Simulation summary

gallium nitride (GaN), iridium substituting for gallium, charge +1, spin 1/2, about Cs symmetry, nucleus: Ga with 4 N at 1.94 to 1.99 Å, 3.25 Å from the atom with the most spin, mean of 2 alike; DD-PBE0 on HSE06 geometries (remark: the isotropic part lacks core polarization); A_iso(⁶⁹Ga) 45.9 MHz; anisotropic part (A∥ − a_iso)/2 of the ⁶⁹Ga hyperfine interaction 3.01 MHz
monoclinic gallium oxide, manganese substituting for gallium, charge -1, spin 5/2, on the Ga site with 6 O at a mean 2.00 Å, about Cs symmetry, nucleus: Ga with 4 O at 1.80 to 1.87 Å, 3.27 Å from the atom with the most spin, mean of 2 alike; PBEsol on HSE06 geometries (remark: the isotropic part lacks core polarization); A_iso(⁶⁹Ga) 11.0 MHz; anisotropic part (A∥ − a_iso)/2 of the ⁶⁹Ga hyperfine interaction 0.44 MHz
zinc-blende GaAs (F-43m), Pd on Ga's site, charge -1, spin 1, about C3v symmetry, nucleus: Ga with 4 As at 2.45 to 2.47 Å, 3.95 Å from the atom with the most spin, mean of 6 alike; r²SCAN on HSE06 geometries (remark: the ground state is unsure; sensitive to the k-mesh; the isotropic part lacks core polarization; in a test radical the isotropic part was over 25% off the all-electron value); A_iso(⁶⁹Ga) 24.7 MHz; anisotropic part (A∥ − a_iso)/2 of the ⁶⁹Ga hyperfine interaction 2.78 MHz